DFT results

Formula & System & Theory & Remark & Result \\
\hline
amorphous InGaZnO4 of low density (5.24 g/cm³) & O atom (neighbours Ga at 1.87 Å (which has 4 O), Zn at 1.89 Å (3 O), Zn at 2.06 Å (4 O), Zn at 2.12 Å (4 O); 3.26 Å from the defect) at an O vacancy (charge +2; the missing O was bonded to 2 Ga and 2 Zn; nearest metals Zn at 1.8 Å, Zn at 2.5 Å, Ga at 2.5 Å, Ga at 2.6 Å and Zn at 3.5 Å) & r2SCAN ΔSCF & not checked against measurements; a learned potential made the glass; includes a lasting rearrangement of the glass; without the cell's charged background, about 0.2 eV higher per unit of positive charge & core-level O 1s binding-energy shift (relative to its element's mean in the defect-free film) 0.08 eV \\
AlN(10$\bar{1}$0), initially unterminated, after 4.3 N/nm² were exchanged for 3 F each & reaction N(surface) + 3 HF(g) → 3 F(surface) + NH3(g), periodic surface cell, 0.93 nm² in area & rev-vdW-DF2//r2SCAN+rVV10 & not checked against measurements; a rebuilt layer, which a real surface needn't reach & mean reaction energy (from zero up to this coverage) -5.22 eV; mean reaction energy (from 3.2 per nm² up to this coverage) -3.77 eV \\